Crystal	Space group	Case	Functional	Remark	Result
gas-phase dissociation SiCl3(NEt2)⁻ → SiCl3 + NEt2⁻	-	-	ωB97M-V//ωB97X-D3(BJ)	not checked against measurements	0 K dissociation energy 3.73 eV
the reaction AlH2(N(CH3)3)* → AlH2* + N(CH3)3* on Ru(0001)	-	-	optB88-vdW//rev-vdW-DF2	this method puts whole depositions too far uphill	energy of reaction with all species adsorbed separately 0.51 eV
pristine Cu(111)	-	Ge atom (bonded to 3 Cu of the surface) of reacted GeH2 (split into Ge (on Cu) and 2 × H (on Cu)), coverage 1.14 per nm²	PBEsol ΔSCF on r2SCAN+rVV10 geometries	not checked against measurements; a 3p hole stands in for the 3d one; other products may be lower	germanium 3d5/2 core-electron binding energy shift (ΔCEBE) from Ge bonded to 2 H in gaseous GeH$_2$, after addition of the work function of the surface without adsorbate -4.17 eV
gaseous Co(CO)3(NO)	-	name: tricarbonyl(nitrosyl)cobalt	r2SCAN-D4//ωB97X-D3(BJ)	not checked against measurements	adiabatic IE 8.75 eV; VEA 0.70 eV; electron affinity E(optimized neutral) − E(optimized anion) 1.45 eV; first VDE of the corresponding monoanion 2.11 eV
amorphous In-Ga-Zn oxide (In:Ga:Zn = 1:3:2)	-	random O atom, defect-free	LAK with a full core hole on r2SCAN geometries	such values missed their lab check; a learned potential made the glass	mean E$_{onset}$ at the O K edge (3 sites bonded to 2 In + 1 Ga, threshold 0.25 Mb, broadening 1 eV, calibrated to expt. ZnO peak) 531.43 eV; mean O K-edge absorption onset over the 3 sites bonded to 1 In, 1 Ga and 1 Zn (cross-section threshold 0.25 Mb, 1 eV broadening, calibrated to the measured ZnO peak) 531.95 eV; O K-edge XAS centroid (528–548 eV, 1 eV broadening, calibrated to the measured ZnO peak, averaged over 32 sites) 538.63 eV; O K-edge NEXAFS centroid position over 528–548 eV, lowest among 32 sites, after broadening by 1 eV and aligning to the peak measured for ZnO 538.17 eV; normalized first moment of the O K-edge XAS over 528–548 eV (1 eV broadening, energy axis aligned to the experimental ZnO peak, highest of 32 sites) 539.31 eV; 1-standard-deviation spread in the center of gravity of the O K-edge absorption spectrum over 32 sites 0.26 eV
shorted Hf$_{0.5}$Zr$_{0.5}$O$_2$-based FeCAP (Pca21 phase, (001) orientation) with MoSi$_2$(001) electrodes terminated by silicon	-	8 cation planes thick, ordered alloy, tetragonal MoSi2 strained to fit the film, abrupt single-domain model, polarization counted from cubic fluorite, polarized from bottom to top, with one O vacancy in the outermost layer at the top interface, one per 53 Å², neutral cell, planes counted from the interface that the polarization points away from	r2SCAN+rVV10	not checked against measurements	average cation charge from Bader analysis in cation layer 7 2.66 e; average cation charge from Bader analysis in cation layer 8 2.25 e
rock salt GaN with Mg on 4.17% of the cation sites and Ti on 4.17% of the cation sites	-	stress-free, one quasi-random Ga44Mg2Ti2N48 cell	GGA-PBEsol	the same calculation in r2SCAN+rVV10 missed its lab check	energy above the wurtzite phase 743.0 meV per formula unit
antipolar orthorhombic (Pbca) Hf0.5Zr0.5O2 with La on 12.5% of the cation sites and compensating vacancies on 3.12% of the O sites	-	stress-free, one quasi-random Hf14Zr14La4O62 cell	GGA-PBEsol	not checked against measurements	total energy relative to the ferroelectric orthorhombic phase (Pca21) 0.2 meV per formula unit
Al$_3$Ti	I4/mmm, no. 139	Ti_Al–V_Al defect complex, D022 structure	r²SCAN	not checked against measurements; its lowest form is Ti vacancy plus 2 × Ti on Al's site; uses lower magnetic states in which it wasn't relaxed	complex binding energy (positive if bound) for Ti vacancy and 2 × Ti on Al's site 0.87 eV
a shorted capacitor of polar (Pca21) Hf0.5Zr0.5O2 (111) between Ti(0001) electrodes	-	6 cation planes thick, ordered alloy, hcp Ti strained to fit the film, abrupt single-domain model, polarization counted from cubic fluorite, planes counted from the interface that the polarization points away from	r2SCAN+rVV10	not checked against measurements; the electrode is strained by up to 7.9%; an electrode reconstructed	average cation charge from Bader analysis in cation layer 1 2.42 e; average cation charge from Bader analysis in cation layer 2 2.67 e; average cation charge from Bader analysis in cation layer 3 2.67 e; average cation charge from Bader analysis in cation layer 4 2.67 e; average cation charge from Bader analysis in cation layer 5 2.67 e; average cation charge from Bader analysis in cation layer 6 2.08 e
bare W(110) surface	-	reaction HfCp(NMe2)3 → C11H22HfN3* + H* (by C-H scission; HfCp(NMe2)3 = (cyclopentadienyl)tris(dimethylamido)hafnium) at a full inhibitor layer of methanethiol (bound by MeSH → CH3S* + ½ H2; 8.1 per nm²), 1.48 nm² cell, gas at 10 Pa	transition-state theory on r2SCAN+rVV10	not checked against measurements; with estimated vibrations	Arrhenius E$_a$ of the reaction from the adsorbed state at 250 °C 3.22 eV; base-10 logarithm of the Arrhenius A factor for reaction from the adsorbed precursor state in s⁻¹ at 250 °C 8.2; log10(k/s⁻¹) from the adsorbed state at 250 °C -22.8; log10 of the reaction probability at 250 °C -35.8
m-ZrO$_2$	-	As on the O site, charge 0, spin 1/2, on the O site with 3 Zr at a mean 2.09 Å, about C1 symmetry, nucleus: O with 4 Zr at 2.10 to 2.35 Å, 2.88 Å from the atom with the most spin	r2SCAN on HSE06 geometries	this charge is never the stable one	¹⁷O C$_Q$ -1.09 MHz; net spin within the atom's Voronoi cell 0.017 electrons
reaction Ir(EtCp)(chd)* + O* → Ir(EtCp)* + cyclo[CH(O)CHCH2CH2CHCH]* on Ir(111)	-	chd: 1,3-cyclohexadiene	harmonic transition-state theory on rev-vdW-DF2	this method missed its lab check on barriers; the path may rise further; only an estimate, as no saddle converged	200 °C forward rate constant per site at unit coverages, log10(k/s⁻¹) 1.9; 300 °C forward rate constant per site at unit coverages, log10(k/s⁻¹) 4.0; 400 °C forward rate constant per site at unit coverages, log10(k/s⁻¹) 5.5; log10 of the site-normalized backward rate constant in s⁻¹ at unit coverages, 300 °C -17.6
HfO$_2$ with the monoclinic P21/c structure and 6.25% cationic substitution by Ce	-	stress-free, one quasi-random Hf30Ce2O64 cell	r2SCAN+rVV10	-	average QTAIM atomic charge of Ce 2.41 e; average QTAIM atomic charge of Hf 2.72 e; average QTAIM atomic charge of O -1.35 e
α-quartz SiO2	P3221	interstitial Si, charge +2, C1 symmetry, local vibrational mode: the 3rd highest of 3 found about its light atoms, mostly of atoms other than the defect's Si, in a phonon gap	PBEsol at r2SCAN's lattice	its lab check passed, but had no case like this; further local modes may be missing	vibrational frequency in the harmonic approximation 910 cm^-1
reaction Mo((CH3)3CN)2(NH)* → Mo((CH3)3CN)2* + NH* on Mo/N-terminated β-Mo2N(001)	-	-	rev-vdW-DF2	this method missed its lab check	intrinsic activation energy of the surface step, from the adsorbed reactant 1.08 eV
gas-phase reaction BiH2(SMe) → BiH + MeSH	-	-	CCSD(T)//PBE0-D3(BJ)	not checked against measurements; spin-orbit coupling is treated only roughly	enthalpy of reaction at 298 K 49.2 kJ/mol
a-InGaZnO$_4$ model prepared by cooling at 270 K/ps	-	In atom (neighbours O at 2.13, 2.14, 2.14, 2.15, 2.39 and 2.57 Å; nearest metal Ga at 3.00 Å; 4.71 Å from the defect) at an O vacancy (charge +1; the missing O was bonded to 1 Ga and 2 Zn; nearest metals Ga at 1.6 Å, Zn at 2.0 Å, Zn at 2.4 Å, Ga at 2.7 Å and Ga at 2.7 Å)	LAK on r2SCAN geometries	a learned potential made the glass; this form is never the stable one in HSE06	s contribution to the local spin moment in the PAW sphere 0.002 electrons; on-site p spin magnetisation within the PAW radius 0.001 electrons; spin-up minus spin-down d occupation in the atom's PAW sphere 0.000 electrons
hydrogen-terminated silicon (110) with one hydrogen atom on each outermost silicon atom	-	Hf atom (in Cl3Hf; bonded to 3 Cl, and to Si of the surface) of the adsorbed product of the step Si-H* + HfCl4 → Si-HfCl3* + HCl, coverage 0.80 per nm²	r2SCAN ΔSCF on r2SCAN+rVV10 geometries	not checked against measurements; the product may have lower forms; less sure for a transition metal in a compound	Hf 4f7/2 initial-state shift vs. Hf bound to 4 Cl in HfCl$_4$(g) -0.42 eV
amorphous In-Zn oxide (In:Zn = 2:1)	-	Zn atom (bonded to 4 O at 1.88 to 2.02 Å), defect-free, quenched sample 2	r2SCAN with semicore states	such values missed their lab check; a learned potential made the glass	⁶⁷Zn NQCC (C_Q) 18.7 MHz
gas-phase reaction CHCCHCHCCH → CHCCCCCH + H2	-	-	rev-vdW-DF2//PBE0-D3(BJ)	not checked against measurements	enthalpy of reaction at 298 K 136.4 kJ/mol
decomposition of surface-bound SiN to N* and Si* on Si-terminated NiSi$_2$ (111)	-	-	rev-vdW-DF2	not checked against measurements	energy of reaction with all species adsorbed separately 0.72 eV
gas-phase ion-pair process e⁻ + Mo(CO)3(PF3) → Mo(CO)3⁺ + PF3⁻ + e⁻	-	-	ωB97M-V//ωB97X-D3(BJ)	not checked against measurements; far from the other functionals	thermochemical onset at 0 K 9.48 eV
AlN(10$\bar{1}$0) slab with each top Al terminated by a single OH and each top N by a single H	-	O atom (in ClMoO2; bonded to Mo; one of 2 alike) of the adsorbed product of the step O-H* + MoO2Cl2 → O-MoO2Cl* + HCl, coverage 1.08 per nm²	HSE06 ΔSCF on r2SCAN+rVV10 geometries	its lab check passed, but had no case like this; the surface is metastable, as it has a lower form; the product may have lower forms	O 1s binding energy (referenced to the vacuum level of the adsorbate-free surface, calibrated to one measured line) 535.79 eV